{"compound": "monoclinic CaLa2HfO6", "space_group": "P21/c", "method": "DFT-LDA", "average nearest-neighbor distance at the 6-coordinate Ca site [Å]": 2.281}
{"compound": "monoclinic Ca2ZnCl6", "space_group": "C2/m", "method": "PBE+D3(BJ)", "average nearest-neighbor distance at the 6-coordinate Ca site [Å]": 2.735}
{"compound": "thortveitite-type dicalcium diarsenate", "method": "DFT (PBEsol)", "average nearest-neighbor distance at the 6-coordinate Ca site [Å]": 2.334}
{"compound": "monoclinic NaCaBO3", "space_group": "C2/c", "method": "r2SCAN meta-GGA", "average nearest-neighbor distance at the 6-coordinate Ca site [Å]": 2.336}